Simulation summary

According to DFT (r2SCAN), a (10-14)-oriented surface of rhombohedral In$_5$Ba$_6$N (R-3c, no. 167) (Ba-terminated, with Ba and 2 In beneath) has an azimuthally averaged tensile surface stress of 0.6 N/m.
According to DFT (r2SCAN), a (10-11)-oriented surface of hexagonal Be$_2$Mn (P6$_3$/mmc, no. 194) (terminated by half a layer of Be, with 2 Be beneath) has an azimuthally averaged tensile surface stress of 0.6 N/m.
According to DFT (r2SCAN), a (0001)-oriented surface of rhombohedral Ba$_2$NF (R-3m, no. 166) (terminated by half a layer of F, with Ba beneath) has an azimuthally averaged tensile surface stress of -0.3 N/m.
According to DFT (r2SCAN), a (100)-oriented surface of tetragonal NiYBC (P4/nmm, no. 129) (NiYBC-terminated, with NiYBC beneath) has an azimuthally averaged tensile surface stress of 0.2 N/m.
According to DFT (r2SCAN), a (10-10)-oriented surface of hexagonal PdSmP (P6$_3$/mmc, no. 194) (terminated by half a layer of Sm, with PdP beneath) has an azimuthally averaged tensile surface stress of -0.5 N/m.
According to r2SCAN+U, the (31-1) surface of Mn2Sn3O8 (C2/m) (ending in O over SnO2) has an azimuthally averaged tensile surface stress of 0.9 N/m.
At the DFT (r2SCAN) level, a (110)-oriented surface of tetragonal Ga$_5$W$_2$ (P4/mbm, no. 127) (terminated by 2 Ga (out of WGa$_2$), with W (out of WGa$_2$) and 2 Ga beneath) shows an azimuthally averaged tensile surface stress of 2.8 N/m.
At the DFT (r2SCAN) level, the (01-11) surface of Hf2S (P-3m1) (ending in Hf over S) shows an azimuthally averaged tensile surface stress of 2.5 N/m.
At the DFT (r2SCAN) level, a (110)-oriented surface of tetragonal TaTi$_4$N$_4$ (I4/m, no. 87) (TiN-terminated, with TiN and Ta beneath) shows an azimuthally averaged tensile surface stress of 1.5 N/m.
According to DFT (r2SCAN), a (100)-oriented surface of orthorhombic Hf$_2$N (Pnnm, no. 58) (terminated by half a layer of N, with Hf beneath) has an azimuthally averaged tensile surface stress of 1.1 N/m.
According to DFT (r2SCAN), a (101)-oriented surface of orthorhombic InCa$_2$LiGe$_2$ (Pnma, no. 62) (Li-terminated, with LiGe beneath) has an azimuthally averaged tensile surface stress of 0.3 N/m.
At the DFT (r2SCAN) level, a (10-10)-oriented surface of hexagonal ZrHfN$_2$ (P6$_3$/mmc, no. 194) (terminated by Zr (out of ZrN$_2$), with 2 N (out of ZrN$_2$) and 2 Hf beneath) shows an azimuthally averaged tensile surface stress of 2.8 N/m.
At the DFT (r2SCAN) level, a (110)-oriented surface of FeSi-type OsSi (P2$_1$3, no. 198) (Si-terminated, with OsSi beneath) shows an azimuthally averaged tensile surface stress of 4.9 N/m.
At the DFT (r2SCAN) level, the (100) surface of ZrW2 (Fd-3m) (ending in half a plane of W over Zr) shows an azimuthally averaged tensile surface stress of 3.0 N/m.
At the DFT (r2SCAN) level, a (110)-oriented surface of cubic Sc$_4$C$_3$ (I-43d, no. 220) (terminated by half a layer of C, with C and Sc beneath) shows an azimuthally averaged tensile surface stress of -0.4 N/m.
According to DFT (r2SCAN), a (001)-oriented surface of orthorhombic AlFeSi$_2$ (Cmcm, no. 63) (Si-terminated, with FeAl beneath) has an azimuthally averaged tensile surface stress of -1.4 N/m.
According to DFT (r2SCAN), a (0001)-oriented surface of MAX-phase GaCr$_2$N (terminated by half a layer of Ga, with Cr beneath) has an azimuthally averaged tensile surface stress of 2.2 N/m.
At the DFT (r2SCAN) level, a (001)-oriented surface of tetragonal Pd$_2$Ta$_3$ (I4/mmm, no. 139) (Pd-terminated, with Ta beneath) shows an azimuthally averaged tensile surface stress of 2.2 N/m.
At the DFT (r2SCAN) level, the (113) surface of Pt4Si (P4/nmm) (ending in 2 Pt over Si) shows an azimuthally averaged tensile surface stress of 3.5 N/m.
At the DFT (r2SCAN) level, a (10-10)-oriented surface of hexagonal NbC (P6$_3$/mmc, no. 194) (terminated by 0.5 Nb (out of NbC), with C (out of NbC), Nb (out of NbC), Nb$_{0.5}$C (out of NbC) and NbC beneath) shows an azimuthally averaged tensile surface stress of 2.3 N/m.
At the DFT (r2SCAN) level, a (010)-oriented surface of orthorhombic Zn$_3$LaCa (Cmcm, no. 63) (Ca-terminated, with Zn beneath) shows an azimuthally averaged tensile surface stress of 0.8 N/m.
At the DFT (r2SCAN) level, a (20-5)-oriented surface of monoclinic Sn$_3$Gd$_8$O$_8$ (C2/m, no. 12) (terminated by 2 O, with O beneath) shows an azimuthally averaged tensile surface stress of 1.3 N/m.
According to DFT (r2SCAN), a (111)-oriented surface of cubic GaMnRh$_2$ (Fm-3m, no. 225) (terminated by half a layer of Mn, with Rh beneath) has an azimuthally averaged tensile surface stress of 2.2 N/m.
According to r2SCAN+rVV10, a (001)-oriented surface of triclinic C$_{20}$H$_{28}$N$_4$NiO$_{14}$ (P-1, no. 2) (H-terminated, with H (out of CHO), HN (out of H$_2$N), H (out of H$_2$N), C, CO (out of CHO), H, H and C beneath) has an azimuthally averaged tensile surface stress of 0.2 N/m.
According to DFT (r2SCAN), the (100) surface of WMnIr6 (P4/mmm) (ending in half a plane of MnIr over 2 Ir) has an azimuthally averaged tensile surface stress of 3.0 N/m.
According to DFT (r2SCAN), a (110)-oriented surface of cubic ZnTi$_3$C (Pm-3m, no. 221) (terminated by half a layer of Ti, with TiZnC beneath) has an azimuthally averaged tensile surface stress of 1.6 N/m.
According to DFT (r2SCAN), a (110)-oriented surface of tetragonal GaIn$_4$Zn (I422, no. 97) (terminated by half a layer of In, with In beneath) has an azimuthally averaged tensile surface stress of 0.7 N/m.
According to r2SCAN+rVV10, a (001)-oriented surface of monoclinic MnF$_5$ (P2$_1$, no. 4) (terminated by half a layer of F, with F, Mn, half a layer of F and F beneath) (remark: The electron affinity lies outside the usual range, so it may be wrong) has an azimuthally averaged tensile surface stress of -0.1 N/m.
At the DFT (r2SCAN) level, a (0001)-oriented surface of rhombohedral Ir$_3$MnCa$_2$ (R-3m, no. 166) (terminated by half a layer of Mn, with Ca beneath) shows an azimuthally averaged tensile surface stress of 3.1 N/m.
At the DFT (r2SCAN) level, a (101)-oriented surface of tetragonal AlSc$_2$YC (P4/mmm, no. 123) (terminated by half a layer of YSc, with ScAlC beneath) shows an azimuthally averaged tensile surface stress of 1.5 N/m.
At the r2SCAN+rVV10 level, a (100)-oriented surface of orthorhombic Ge$_5$Te$_4$S (Imm2, no. 44) (Ge$_5$Te$_4$S-terminated, with Ge$_5$Te$_4$S beneath) shows an azimuthally averaged tensile surface stress of 0.9 N/m.
At the DFT (r2SCAN) level, the (011) surface of Ti5C4N (Immm) (ending in half a plane of N over Ti) shows an azimuthally averaged tensile surface stress of 0.8 N/m.